monoclinic elemental sulfur (C2/m, #12) was studied in r²SCAN, where its mean carrier speed at the Fermi energy equals 4.880 10⁵ m/s. hexagonal lanthanum aluminum germanide (P-6m2, #187) was studied in GGA-PBE, where its mean carrier speed at the Fermi energy equals 3.685 10⁵ m/s. Within WC, cubic argentous fluoride (Pm-3m, #221) is found to have a mean carrier speed at the Fermi energy of 1.936 10⁵ m/s. cubic elemental magnesium (Im-3m, #229) was studied in GGA-PBEsol (remark: doubtful), where its mean carrier speed at the Fermi energy equals 11.01 10⁵ m/s. Within revTPSS, orthorhombic AlTa (Cmmm, #65) (remark: doubtful) is found to have a mean carrier speed at the Fermi energy of 5.675 10⁵ m/s. orthorhombic AsInPSb (Pmm2, #25) (with the lattice vectors of InGaPAs) was studied in PBE+SOC (remark: doubtful), where its mean carrier speed at the Fermi energy equals 5.512 10⁵ m/s. hexagonal zirconium(III) nitride (P6<sub>3</sub>/mmc, #194) (applied [11-20]–[0001] shear of +1.5%) was studied in GGA-PBE (remark: doubtful), where its mean carrier speed at the Fermi energy equals 4.619 10⁵ m/s. Within GGA-PBE, tetragonal Bi<sub>2</sub>GaTl (P4/mmm, #123) (+1.6% [100] uniaxial strain) (remark: doubtful) is found to have a mean carrier speed at the Fermi energy of 6.096 10⁵ m/s and a ΔE vs. the undeformed cell of 0.470 meV atom⁻¹. Within r²SCAN, orthorhombic AuTh (Cmcm, #63) ((001) plane strained biaxially by +3%) (remark: doubtful) is found to have a mean carrier speed at the Fermi energy of 3.514 10⁵ m/s. CaCuOS (Pmmm) was studied in r²SCAN, where its mean carrier speed at the Fermi energy equals 6.597 10⁵ m/s. Within MS2, hexagonal bismuth antimonide (P6<sub>3</sub>mc, #186) is found to have a mean carrier speed at the Fermi energy of 3.635 10⁵ m/s and an energy difference ΔE with respect to the P2/m phase of 174.0 meV atom⁻¹. Within PBE+D3(BJ), 1T-nickel ditelluride (P-3m1, #164) ((0001) plane strained biaxially by -2%) is found to have a mean carrier speed at the Fermi energy of 6.492 10⁵ m/s, a ΔE vs. the undeformed cell of 7.797 meV atom⁻¹ and an average in-plane stress (tensile positive) of -2.878 GPa.